Calculated properties

crystal  symmetry  case  theory  remark  result
SnAu2Sb  #123  -  DFT-LDA  doubtful: the k-mesh, or the interpolation on it, may be too coarse  D(E) averaged from about 0.4 eV below to about 0.4 eV above E_F 0.443 states/eV per atom
Al5InN6  #156  biaxially strained by -2% in the (0001) plane  r2SCAN meta-GGA  -  cell volume per atom 11 Å³/atom
Hf6CN2  #162  biaxially strained by -0.5% in the (10-10) plane  DFT (PBEsol)  -  cell volume per atom 15 Å³/atom
AlTi12Si5C6  #189  -  PET-OMAD-S (machine-learned potential)  -  min. optical phonon freq. at Γ (imag. as negative) 116.4 cm⁻¹
PdIr3Ce2Si4  #115  at 2.5 GPa  PET-OMat-S (machine-learned potential)  -  cell volume per atom 17 Å³/atom
Rh7Fe  #139  -  DFT (PBEsol)  -  C13 193.2 GPa; C33 422.0 GPa; C44 194.3 GPa; largest single-site spin moment (m_max) 2.803 μ_B; Poisson's ratio (Voigt–Reuss–Hill average) 0.259; v_L (polycrystal) 6.288 km s⁻¹
scheelite-type ZnSrF4  -  +1.5% equibiaxial strain in (100), other strain components zero  CHGNet 0.3.0 (machine-learned potential)  -  elastic strain energy 2.217 meV/atom; avg. in-plane stress (+ = tension) 1.550 GPa
IrBa2S6  #225  -  HSE06 hybrid DFT  -  calculated band gap 0.0 eV
Nb2La5O12  #12  uniaxially strained by +2.25% along [100], zero transverse strain  r2SCAN meta-GGA  -  mean nearest-neighbour distance 2.216 angstrom; d_min(La–first shell) 2.432 angstrom; longest La–X distance (X = first-shell neighbor) 2.576 angstrom
ordered FeAsTe0.5Se0.5  #2  -  HSE06 hybrid DFT  -  calculated minimum vertical band gap 1.646 eV
Ga2ScN3  #38  -  AM05  -  calculated band gap 0.8 eV
LiPdV2  #123  -  r2SCAN meta-GGA  -  density 6.796 g/cm^3; mean nearest-neighbour distance 2.437 angstrom; cell parameter a 3.446 angstrom; c lattice constant 4.428 angstrom; average Li-site bond length (12 nearest neighbors) 2.683 angstrom